Calculated properties

Calculations on Hf lattice diffusion in face-centred cubic Cu with GGA-PBEsol (remark: the same calculation in r2SCAN missed its lab check) yield a migration barrier of the Hf_Cu–V_Cu complex of 0.70 eV.
Calculations on substitutional V on the Si site at the Si-core 90° Shockley partial in SiC (F-43m) (Burgers vector 1/6⟨112⟩, line along ⟨110⟩, glide plane (111), core structure: glide set, with the double-period reconstruction, one defect per 12.3 Å of line) with r²SCAN (remark: not checked against measurements) yield a Fermi level above the bulk VBM at which the defect at the core changes between charge states +2 and +1 of 0.62 eV, a Fermi level above the bulk VBM at which the defect at the core changes between charge states +1 and 0 of 0.83 eV, a Fermi level above the bulk VBM at which the defect at the core changes between charge states 0 and -1 of 1.63 eV and a Fermi level above the bulk VBM at which the defect in the bulk changes between charge states +1 and 0 of 1.07 eV.
With PBE0-D3(BJ)/SMD//B3LYP-D4, we obtain for the aqueous ScCl2(H2O)-OSc(OH)2(H2O) + HF2⁻ reaction (Sc–O cleavage, Sc2O3 cluster model) (alternative path (not the lowest found) with the incoming ligand adding to the metal first, 3 extra explicit waters, 1 M etchant) (remark: this method missed its lab check; the metal has fewer neighbors than in many solids, so may react far more easily than its film; the metal may hold too few waters; ωB97M-V's barriers on metals are below measured ones; forms with a further bridge, which can be much lower, were left out) a Δ‡G at 25 °C (greatest increase from the reactants or any preceding local minimum) of 46.3 kJ mol⁻¹.
With r²SCAN on HSE06 geometries, we obtain for the Al_Mg–V_Mg complex in MgO (charge +1, spin 1, about C2v symmetry, nucleus: O with 6 Mg at 2.08 to 2.16 Å, 2.93 Å from the atom with the most spin, mean of 4 alike) a CQ(¹⁷O) of -0.77 MHz and a site spin magnetisation (Voronoi-cell integration) of 0.037 electrons.
With HSE06 ΔSCF on r²SCAN+rVV10 geometries, we obtain for a C atom (bonded to 2 H, N and C; one of 4 alike) of intact adsorbed SiH2(NEt2)2 on a-Al2O3 with OH coverage of 7.2 nm⁻² (adsorbed at an areal density of 0.45/nm²) (remark: its lab check passed, but had no case like this; one small patch, and a learned potential made the glass; the surface is metastable, as it has a lower form) a binding energy Eb of the carbon 1s level with respect to the vacuum level of the surface without adsorbates (calibrated to one measured line) of 291.11 eV.
Calculations on the Hf_Y–N_O complex in cubic Y2O3 (charge -1, spin 1/2, on the Y site with 6 O at a mean 2.28 Å, about C1 symmetry, nucleus: Y with 6 O at 2.24 to 2.36 Å, 3.8 Å from the atom with the most spin) with r²SCAN on HSE06 geometries yield a site spin magnetisation (Voronoi-cell integration) of 0.141 electrons.
With HSE, we obtain for Al on Hf's site next to Sc on Hf's site in HfO2 (Pca21) (charge -1, spin 1/2, about C1 symmetry, nucleus: O with 1 Al at 1.91 Å, 1 Hf at 2.29 Å and 1 Sc at 2.57 Å, with the most spin) (remark: this charge is never the stable one; the electron may be partly the host's own) a smallest-magnitude principal value of the ¹⁷O hyperfine tensor of 68.3 MHz, an intermediate-magnitude principal value of the ¹⁷O hyperfine tensor of 68.5 MHz, a ¹⁷O principal hyperfine coupling constant (largest in magnitude) of -283 MHz and a core-polarisation term of the isotropic ¹⁷O HFCC of 100 MHz.
With r²SCAN ΔSCF on r²SCAN+rVV10 geometries, we obtain for a C atom (in C3HCoNO4; bonded to O and Co; one of 3 alike) of reacted Co(CO)3(NO) (turned into C3HCoNO4 (with H from the slab, on Si)) on OH/H-terminated Si(100)-(2×1) (one of each per dimer, all OH on the same side of the dimer row) (adsorbed at an areal density of 0.85/nm²) (remark: its lab check passed, but had no case like this; the surface is metastable, as it has a lower form; other products may be lower; less sure, as electrons probably drifted into a level that the hole pulls down) a binding energy Eb of the carbon 1s level with respect to the vacuum level of the surface without adsorbates (calibrated to one measured line) of 291.39 eV.
Calculations on the gas-phase DEA channel WCl5(thf) + e⁻ → WCl5⁻ + THF (thf: tetrahydrofuran) with PBE0-D3(BJ)//ωB97X-D3(BJ) (remark: not checked against measurements) yield a reaction threshold energy from thermochemistry at 0 K of -2.27 eV.
Calculations on an O atom (bonded to 2 In, 1 Ga and 1 Zn; 3.85 Å from the defect) at an O vacancy (charge +2; the missing O was bonded to 2 Ga and 1 Zn; nearest metals Ga at 1.4 Å, Zn at 2.2 Å, Ga at 2.5 Å, Zn at 2.7 Å and Zn at 2.8 Å) in amorphous oxide with a metal composition of In:Ga:Zn = 2:1:3 with LAK on r²SCAN geometries (remark: such values missed their lab check; a learned potential made the glass; includes a lasting rearrangement of the glass) yield a C_Q (e²qQ/h) of ¹⁷O of -2.58 MHz.
With HSE, we obtain for vanadium on the Si site in sinoite (Si2N2O) (charge -2, spin 3/2, about C1 symmetry, nucleus: V with 1 O at 1.92 Å and 3 N at 2.04 to 2.05 Å, part of the defect and with the most spin) (remark: transition-metal guests' couplings missed their lab check; the orbital term is left out, and may be large) an A_iso(⁵¹V) of -96.0 MHz and a ⁵¹V anisotropic hyperfine coupling constant b (A∥ = A_iso + 2b) of 9.18 MHz.
Calculations on the C_B–V_N complex in BN (F-43m) (charge +1, spin 1/2, about C3v symmetry, nucleus: B with 4 N at 1.55 to 1.59 Å, 2.54 Å from the atom with the most spin, mean of 6 alike) with HSE yield a CQ(¹¹B) of 0.45 MHz, an EFG asymmetry (Vxx − Vyy)/Vzz of 0.26, a site spin magnetisation (Voronoi-cell integration) of 0.002 electrons and an integrated p spin density inside the atomic PAW sphere of 0.001 electrons.
Calculations on Al(CH3)2Cl* → Al(CH3)Cl* + CH3* on PF3-precovered (3.2 nm⁻²) Al/Ni-terminated NiAl(110) (0.94 nm² surface supercell) with r²SCAN+rVV10//rev-vdW-DF2 (remark: the same calculation in rev-vdW-DF2 missed its lab check on clean surfaces' barriers; it may split as it lands) yield an intrinsic activation energy of the surface step, from the adsorbed reactant of 0.22 eV.
Calculations on a Ru_Zn center in ordered Mg0.125Zn0.875Se (F-43m) (chemically ordered alloy, 4b site, 4 Se neighbors, mean bond length 2.47 Å) with r²SCAN (remark: this charge state isn't settled) yield a d_min(Ru–Se), q = 0 of 2.54 Å and an off-centre displacement of the Ru atom at charge 0 of 0.02 Å.
Calculations on a vacancy of O in ZrSiO4 (I41/amd) (net spin 1 μB at charge +1 and 0 μB at charge 0) with HSE06 + one-dimensional multiphonon theory (remark: one charge is never the lowest (negative U); other routes probably dominate; such values missed their lab check badly, and real capture can be far faster) yield a direct non-radiative multiphonon capture cross-section for electrons at 300 K, defect initially in charge state +1 of 3.5e-21 cm², a direct non-radiative multiphonon capture cross-section for electrons at 150 K, defect initially in charge state +1 of 6e-22 cm², a direct non-radiative multiphonon capture cross-section for electrons at 450 K, defect initially in charge state +1 of 3.1e-20 cm², an electron capture coefficient Cn at 300 K by direct multiphonon capture, initial charge state +1 of 2e-14 cm³/s, a local Arrhenius activation energy of the electron-capture cross-section σn at about 300 K, trap charge +1 before capture of 0.11 eV and a σp(T = 300 K) for direct multiphonon capture of a hole at a defect of charge 0 of 5.9e-24 cm².
Calculations on a Ta_i center in GaAs (lowest-energy configuration for each charge state) with HSE (remark: one charge would lose its carrier to a band) yield a charge-state transition level (+1/0) referenced to the VBM of 1.29 eV, a dε(+1/0)/dP, referenced to the VBM of -11 meV/GPa and a pressure coefficient of EC − ε(+1/0) of 128 meV/GPa.
Calculations on the aqueous oxidation of the Si-H bond of SiH2(CH3)-H (a cluster model of hydrogen-rich SiC or SiCO) by H2O2 (3 extra explicit waters, c(etchant) = 1 mol/L, oxidation in one step) with ωB97M-V/SMD//B3LYP-D4 (remark: this method missed its lab check) yield a Gibbs free energy of association of the separated reactants into the reactant complex at 25 °C of 27.6 kJ mol⁻¹, a ΔG(separated reactants → TS, 25 °C) for concerted formation of Si–O and H–O and cleavage of Si–H and O–O of 143.8 kJ mol⁻¹ and a ΔG of the product complex vs. separated reactants (25 °C) of -404.7 kJ mol⁻¹.
Calculations on the aqueous oxidation of the Ge-Si bond of GeH2-Si on an edge of a ten-atom cage cut from silicon and capped with H, as on a (100) face, with Si elsewhere (a cluster model of SiGe) by peracetic acid (3 extra explicit H2O, [etchant] = 1 M, one-step oxidation, not the lowest path found) with r²SCAN-D4/SMD//B3LYP-D4 (remark: this method missed its lab check; ωB97M-V's barriers for Ge and SiGe are far above those from measured etch rates) yield a Δ‡G at 25 °C (greatest increase from the reactants or any preceding local minimum) of 77.9 kJ mol⁻¹.
With r²SCAN+rVV10, we obtain for Ca-substituted wurtzite ZnO (25% cation-site substitution) (film orientation (0001), biaxial strain +1%, one Zn36Ca12O48 SQS, switching path: uniform, via layered hexagonal) a transition-state cell volume normalised by the number of cation sites of 23.91 Å^3, a (c/a)_TS of 1.400 and a calculated band-gap energy (at the transition state) of 2.16 eV.
Calculations on N-decorated O vacancy near the interface of amorphous SiO2 on amorphous InGaZnO4 (depth in a-InGaZnO4 = 0.8 Å, relative to interface 1) with HSE (remark: one site in one model; a lower structure may be missing; includes a wider rearrangement of the stack; an unsure charge correction; not checked against measurements) yield an E_bind of N (isolated-atom reference, positive = stable against loss of the atom), EF at the amorphous InGaZnO4 VBM of 10.07 eV and an energy released on binding a free N atom, with the Fermi level at mid-gap of amorphous InGaZnO4 of 6.14 eV.
Calculations on a single Ti adatom on Ru(10-10) with transition-state theory on r²SCAN+rVV10 with PBEsol's prefactor (remark: this method missed its lab check on barriers; the slab's magnetism may be an artefact; only a scale, as the barrier is under 3 kT) yield a jump rate per path along the easiest diffusion direction at 250 °C of 2.6e+11 s⁻¹ and a jump rate per path along the easiest diffusion direction at 400 °C of 4.7e+11 s⁻¹.
Calculations on the reaction Ni* + F* + HNMe2(g) → Ni(NMe2)* + HF(g) at a top Ni atom (originally bonded to 5 F) on NiF2(110) (surface unit cell of 1.20 nm²) with RPBE//r²SCAN+rVV10 (remark: not checked against measurements) yield a ligand uptake energy (negative = exothermic) of 1.59 eV.
With transition-state theory with Eckart tunneling on ωB97M-V//ωB97X-D3(BJ), we obtain for the gas-phase ligand exchange HfH3(CH3O) + SiH4 → HfH4 + SiH3OCH3 (remark: not checked against measurements; in ωB97M-V at 300 °C it's limited by the products' separation, so only an upper bound) a log10 k at 100 °C (high-pressure limit, k in cm³ molecule⁻¹ s⁻¹) of -28.7, a log10 k at 200 °C (high-pressure limit, k in cm³ molecule⁻¹ s⁻¹) of -24.5, a log10 k at 300 °C (high-pressure limit, k in cm³ molecule⁻¹ s⁻¹) of -21.8 and a log10 k at 400 °C (high-pressure limit, k in cm³ molecule⁻¹ s⁻¹) of -19.9.
Calculations on the reaction O-Si(SiCl3)(OH)2* + H2O → O-Si(OH)3* + SiHCl3 (co-reactant's ligand exchange; following O-H* + Si2Cl6 → O-Si(SiCl3)Cl2* + HCl and then O-Si(SiCl3)Cl2* + H2O → O-Si(SiCl3)Cl(OH)* + HCl and then O-Si(SiCl3)Cl(OH)* + H2O → O-Si(SiCl3)(OH)2* + HCl; the grafted Si is bonded to one O of the surface; SiCl3 = trichlorosilyl) on α-cristobalite SiO2(101) with 4.9 single silanols per nm² (1.63 nm² cell) with transition-state theory on HSE06-D3(BJ)//r²SCAN+rVV10 with a CCSD(T) cluster correction (remark: r2SCAN+rVV10 missed its lab check on barriers; a higher saddle may lie on the way) yield a decadic logarithm of the rate of passage over the barrier (s⁻¹ per empty site) starting from gas at 1 Torr and 100 °C of -6.6, a decadic logarithm of the rate of passage over the barrier (s⁻¹ per empty site) starting from gas at 1 Torr and 200 °C of -5.0, a decadic logarithm of the rate of passage over the barrier (s⁻¹ per empty site) starting from gas at 1 Torr and 300 °C of -3.9, a decadic logarithm of the rate of passage over the barrier (s⁻¹ per empty site) starting from gas at 1 Torr and 400 °C of -3.2, a log10 of the first-order rate constant in s⁻¹ for barrier crossing from the adsorbed state at 100 °C of -5.6 and a log10 of the first-order rate constant in s⁻¹ for barrier crossing from the adsorbed state at 200 °C of -2.0.